Computed values

- reaction FeH(CO)<sub>4</sub>(g) + e⁻ → FeH(CO)<sub>3</sub>(g) + CO⁺(g) + 2e⁻: PBE0-D3(BJ)//ωB97X-D3(BJ) (remark: not checked against measurements) thermochemical threshold E<sub>th</sub>(0 K) 15.36 eV
- dissociative attachment of a free electron to FeF<sub>3</sub> (gas phase, products FeF<sub>2</sub>⁻ and F): PBE0-D3(BJ)//ωB97X-D3(BJ) (remark: not checked against measurements) thermochemical threshold E<sub>th</sub>(0 K) 2.09 eV
- electron-impact dissociative attachment of CH<sub>2</sub>FCH<sub>2</sub> gas forming C<sub>2</sub>H<sub>4</sub> and F⁻, parent molecule: 2-fluoroethyl radical: ωB97M-V//ωB97X-D3(BJ) (remark: not checked against measurements) thermochemical threshold E<sub>th</sub>(0 K) -1.32 eV
- electron-impact dissociative attachment of WO<sub>2</sub>F gas forming WOF and O⁻: r²SCAN-D4//ωB97X-D3(BJ) (remark: not checked against measurements) thermochemical threshold E<sub>th</sub>(0 K) 5.87 eV
- electron-impact dissociative attachment of GeH<sub>2</sub>F<sub>2</sub> gas forming GeHF<sub>2</sub> and H⁻: ωB97M-V//ωB97X-D3(BJ) (remark: not checked against measurements) thermochemical threshold E<sub>th</sub>(0 K) 2.73 eV
- MnH⁺ + CO + 2e⁻ channel in electron ionization of gas-phase MnH(CO): ωB97M-V//ωB97X-D3(BJ) (remark: not checked against measurements) thermochemical threshold E<sub>th</sub>(0 K) 7.67 eV
- dissociative attachment of a free electron to ZrCl<sub>3</sub>I (gas phase, products ZrCl<sub>3</sub>⁻ and I): ωB97M-V//ωB97X-D3(BJ) (remark: not checked against measurements; a ground state's spin is unsure) thermochemical threshold E<sub>th</sub>(0 K) 1.83 eV
- Br⁺ + C + 2e⁻ channel in the electron ionization of gas-phase CBr: B2GP-PLYP-D3(BJ)//ωB97X-D3(BJ) (remark: not checked against measurements) thermochemical threshold E<sub>th</sub>(0 K) 14.95 eV
- gas-phase dissociative electron attachment e⁻ + Si(O)HMe → Si(O)H + CH3⁻: r²SCAN-D4//ωB97X-D3(BJ) (remark: not checked against measurements) thermochemical threshold E<sub>th</sub>(0 K) 3.44 eV
- gas-phase ion-pair formation e⁻ + SiMe2(OMe) → SiMe(OMe)⁺ + CH3⁻ + e⁻: CCSD(T)//ωB97X-D3(BJ) (remark: not checked against measurements) thermochemical threshold E<sub>th</sub>(0 K) 10.08 eV
- the gas-phase dissociative ionization e⁻ + SnH2(OH2) → SnH2 + H2O⁺ + 2 e⁻: CCSD(T)//ωB97X-D3(BJ) (remark: not checked against measurements) thermochemical threshold E<sub>th</sub>(0 K) 12.99 eV
- gas-phase dissociative ionization e⁻ + Sn(OMe)2 → Sn(OMe)⁺ + OCH3 + 2 e⁻: r²SCAN-D4//ωB97X-D3(BJ) (remark: not checked against measurements) thermochemical threshold E<sub>th</sub>(0 K) 9.84 eV
- gas-phase dissociative ionization e⁻ + AsH2(SMe) → AsH2⁺ + SMe + 2 e⁻: CCSD(T)//ωB97X-D3(BJ) (remark: not checked against measurements) thermochemical threshold E<sub>th</sub>(0 K) 11.76 eV
- gas-phase dissociative electron attachment e⁻ + AlMe(OH)2 → AlMe(OH)⁻ + OH: r²SCAN-D4//ωB97X-D3(BJ) (remark: not checked against measurements) thermochemical threshold E<sub>th</sub>(0 K) 4.45 eV
- reaction RhH(PF<sub>3</sub>)<sub>2</sub>(g) + e⁻ → RhH(PF<sub>3</sub>)(g) + PF<sub>3</sub>⁺(g) + 2e⁻: B2GP-PLYP-D3(BJ)//ωB97X-D3(BJ) (remark: not checked against measurements) thermochemical threshold E<sub>th</sub>(0 K) 12.87 eV
- gas-phase ion-pair formation e⁻ + AlBr3(OMe2) → AlBr3⁻ + Me2O⁺ + e⁻: B2GP-PLYP-D3(BJ)//ωB97X-D3(BJ) (remark: not checked against measurements) thermochemical threshold E<sub>th</sub>(0 K) 9.70 eV
- electron-impact dissociative attachment of C<sub>2</sub>F<sub>5</sub>CN gas forming CF<sub>2</sub>CF<sub>2</sub>CN and F⁻, parent molecule: pentafluoropropionitrile: r²SCAN-D4//ωB97X-D3(BJ) (remark: not checked against measurements) thermochemical threshold E<sub>th</sub>(0 K) 1.88 eV
- electron-induced heterolysis Mg(OAc)<sub>2</sub> → Mg(OAc)⁺ + OAc⁻ in the gas phase: ωB97M-V//ωB97X-D3(BJ) (remark: not checked against measurements) thermochemical threshold E<sub>th</sub>(0 K) 9.07 eV
- the gas-phase dissociative ionization e⁻ + NiCpF → NiF + Cp⁺ + 2 e⁻: B2GP-PLYP-D3(BJ)//ωB97X-D3(BJ) (remark: not checked against measurements) thermochemical threshold E<sub>th</sub>(0 K) 11.39 eV
- the gas-phase dissociative electron attachment e⁻ + MoF5Cl → MoF5 + Cl⁻: ωB97M-V//ωB97X-D3(BJ) (remark: not checked against measurements) thermochemical threshold E<sub>th</sub>(0 K) -1.77 eV
- the gas-phase dissociative electron attachment e⁻ + Hdmamp → (CH3)2NCHC(CH3)2OH + H⁻, parent molecule: 1-dimethylamino-2-methyl-2-propanol: r²SCAN-D4//ωB97X-D3(BJ) (remark: not checked against measurements) thermochemical threshold E<sub>th</sub>(0 K) 3.00 eV
- electron-impact dissociative attachment of MoSF<sub>2</sub> gas forming MoSF and F⁻: B2GP-PLYP-D3(BJ)//ωB97X-D3(BJ) (remark: not checked against measurements; spin-contaminated) thermochemical threshold E<sub>th</sub>(0 K) 1.93 eV
- the gas-phase dissociative ionization e⁻ + PtOCl → PtO⁺ + Cl + 2 e⁻: r²SCAN-D4//ωB97X-D3(BJ) (remark: not checked against measurements; a ground state's spin is unsure) thermochemical threshold E<sub>th</sub>(0 K) 13.59 eV
- the gas-phase dissociative ionization e⁻ + InMe2(CH2tBu) → InMe(CH2tBu) + CH3⁺ + 2 e⁻: PBE0-D3(BJ)//ωB97X-D3(BJ) (remark: not checked against measurements) thermochemical threshold E<sub>th</sub>(0 K) 12.60 eV